DFT results

crystal, symmetry, theory, shear modulus (Hill average) [GPa], Young's modulus (Hill average) [GPa], elastic constant C11 [GPa], elastic constant C12 [GPa], elastic constant C13 [GPa]
ordered Mg₀.₅Cd₀.₅Te, I4̄2d, r²SCAN, 13.84, 37.13, 49.95, 33.33, 33.43